DFT results

The band of the C-H stretch of CH bonded to two C and Ru (5 modes per cell) at the reacting site after the step N-H* + RuCp2 → N-Ru(C5H5)* + CpH on (0001)-oriented β-Si3N4 with 6.0 NH2 and 6.0 NH surface species per nm² (computational cell 1.5 nm² in area) was studied in r2SCAN+rVV10 (remark: the product may have lower forms), where its avg. bond length (stretching bonds) equals 1.082 angstrom and its Cartesian IFC between the bonded atoms in the bond direction equals 33.5 eV/Å².
Within one-shot HSE06 on r2SCAN+rVV10 orbitals and geometries, a Pca2_1 HfO2 (101) slab in vacuum (8 cation layers) (c as the polar axis, biaxial strain of +3%, OH⁻/H⁺ adsorbed on the positive/negative polar surfaces, 1 each per 39 Å²) (remark: not checked against measurements; the bare film is only metastable) is found to have an E_ads per charge pair put on the faces of the bare film by taking up H2O (negative if favourable) of -2.460 eV.
Within r2SCAN+rVV10//rev-vdW-DF2, AlH3(N(CH3)3) adsorbed on Mo(110) precovered with 2.3 (Cp) per nm² (slab area 1.75 × 10⁻¹⁴ cm² per cell) (remark: the same calculation in rev-vdW-DF2 missed its lab check on clean surfaces; it may split as it lands; an adsorbed state may be short-lived; the clean surface's cell may differ in width) is found to have a weakening of adsorption relative to the clean surface (positive if weaker) of 0.30 eV.
the SiH3SiH2–H bond-breaking step Si2H6* → SiH3SiH2* + H* on Si-terminated NbSi2(10-12) with 7.8 CH3 nm⁻² preadsorbed (slab area 1.53 × 10⁻¹⁴ cm² per cell) was studied in RPBE//rev-vdW-DF2 (remark: not checked against measurements; the surface itself rearranges; an adsorbed state may be short-lived; it may split as it lands; the layer rearranges into a higher form than its reference, and a lower one may exist; may include a further rebuilding of the surface), where its energy of reaction with all species adsorbed separately equals -0.03 eV.
Substitutional Mg on the Al site (MgAl) in cubic ordered Ga0.75Al0.25P (#215) (ordered alloy, under the most favorable growth conditions for the defect, Δμ_Mg = -1.25 eV and Δμ_Al = -1.31 eV relative to the elemental phases) was studied in r2SCAN with HSE06 band edges (remark: not checked against measurements), where its ΔE_f(q = -1) with the Fermi energy at the VBM equals 1.70 eV and its E_form (E_F at midgap) equals 0.56 eV.
Within HSE06 ΔSCF on r2SCAN+rVV10 geometries, a C atom (in C2H5Zn; bonded to 3 H and C) of the adsorbed product of the step ZnEt2 → ZnEt* + Et* on bare InAs(110) (coverage 0.64 per nm²) (remark: its lab check passed, but had no case like this; the product may have lower forms) is found to have a C 1s binding energy (referenced to the vacuum level of the adsorbate-free surface, calibrated to one measured line) of 289.56 eV.
the reaction cyclo[CH(SiCl3)CHCHCHCH]* → (Cp)* + SiCl3* on Si/Ti-terminated C54-TiSi2(131) (axes a < b < c) was studied in harmonic transition-state theory on optB88-vdW//rev-vdW-DF2 (remark: the same calculation in rev-vdW-DF2 missed its lab check on barriers), where its log10 of the rate constant of the forward reaction in s⁻¹ at 200 °C equals 10.1, its log10 of the rate constant of the forward reaction in s⁻¹ at 300 °C equals 10.7, its log10 of the rate constant of the forward reaction in s⁻¹ at 400 °C equals 11.1, its 300 °C reverse rate constant per site at unit coverages, log10(k/s⁻¹) equals -8.7 and its base-10 logarithm of the reactive sticking coefficient at 300 °C equals 0.0.
Within rev-vdW-DF2 on r2SCAN+rVV10 geometries, the reaction As-Se + HCl → As-Cl + H-Se of one molecule with one As-Se bond in As2Se3 in non-crystalline form (one bond selected for low TS and product energies, r = 2.43 Å, CN(attacked As) = 3 Se, CN(leaving Se) = 2 As, angle at the leaving atom 88°) (remark: not checked against measurements; a learned potential made the glass) is found to have a pre-reaction complex (PRC) formation energy from the free gas molecule and the empty glass host of -0.13 eV.
Within r2SCAN meta-GGA, Sn on Si's site at the C core of the basal 90° Shockley partial in SiC (P63mc) (4H polytype, Burgers vector 1/3⟨1-100⟩, line along ⟨11-20⟩, glide plane (0001), core structure: glide set, with the single-period reconstruction, one defect per 12.3 Å of line) (remark: this method missed its lab check in Si; the clean core has a lower form, which was corrected for) is found to have a binding energy to the dislocation in charge state 0 (positive = attractive) of 0.91 eV.
Within r2SCAN ΔSCF, an N atom (bonded to 4 Ti at 1.95 to 2.08 Å; 2.2 Å from the defect's centre; in the electrode's outer plane) at a Ti vacancy (in the electrode's outer plane) in a stack of a-SiO2 between two TiN(001) contacts (1.7 extra O/nm²) (remark: atoms' shifts narrowly missed their lab check; one small model of the interface) is found to have an E_B(N 1s, with defect) − E_B(N 1s, same atom without defect) of -0.68 eV.
Within r2SCAN+rVV10, the etch step (*NH)Si(CH3)3 + HCl(g) → *NH2 + SiCl(CH3)3(g) (HCl breaking the last Si-N back bond) on α-cristobalite SiO2(101) slab terminated by 4.9 single Si–OH groups per nm² of surface (simulation box with 1.63 nm² in-plane area) (remark: the saddle covers only a later part of the step) is found to have a ZPE correction to the activation energy from the adsorbed state of 0.01 eV and a ΔE_ZPE of the transition state vs. separated reactants of 0.19 eV.
Within r2SCAN meta-GGA, Sn migration by the vacancy mechanism in Nb4N3 (I4/mmm) (on Nb's site, paired with a vacancy of Nb) (remark: not checked against measurements; the host rearranges differently round the pair and the lone vacancy) is found to have an impurity–vacancy binding energy (positive if attractive) of 0.55 eV.